## O vacancy with added H near the amorphous ZrO2/amorphous Al2O3 interface, 5.4 Å from interface 1 on the amorphous ZrO2 side
r²SCAN results
remark: one site in one model; shallow levels aren't counted; the passivant doesn't stay bonded at the defect; includes a wider rearrangement of the stack; its depth differs with its charge
stable charge with the Fermi level at the VBM of amorphous ZrO2: 3 e
stable charge with the Fermi level at the CBM of amorphous ZrO2: -1 e